{"formula": "Sn3Ge2Pb", "sg": "I-4m2", "xc": "PBEsol", "C33 [GPa]": 64.58, "C44 [GPa]": 27.11, "Hill-averaged Poisson ratio": 0.293, "speed of sound (longitudinal, polycrystalline) [km/s]": 3.434, "isotropic aggregate VS [km/s]": 1.858, "θD^el [K]": 195.3}
{"formula": "Ta2Ag4AsPO12", "sg": "P1", "xc": "SevenNet-l3i5 (machine-learned potential)", "formation energy per atom [eV atom⁻¹]": -1.62}
{"formula": "ZnTiZrN", "sg": "P2/m", "xc": "PET-OMat-S (machine-learned potential)", "formation energy per atom [eV atom⁻¹]": -1.00}
{"formula": "InPOTeSe2", "sg": "P1", "xc": "LDA", "theoretical band gap [eV]": 1.26}
{"formula": "AlInS3", "sg": "R3m", "case": "biaxially strained by +2.25% in the (0001) plane, cell otherwise fixed", "xc": "MS0", "theoretical band gap [eV]": 2.43}
{"formula": "SnHf3", "sg": "P63/mmc", "xc": "HSEsol", "electronic density of states near the Fermi level (within about 0.2 eV) [states/eV per atom]": 0.626}
{"formula": "InZnIrZr", "sg": "F-43m", "xc": "optB88-vdW", "cell volume per atom [Å^3/atom]": 17.9}
{"formula": "CaH4Se2Br2", "sg": "C2/m", "xc": "AM05", "cell volume per atom [Å^3/atom]": 24.6}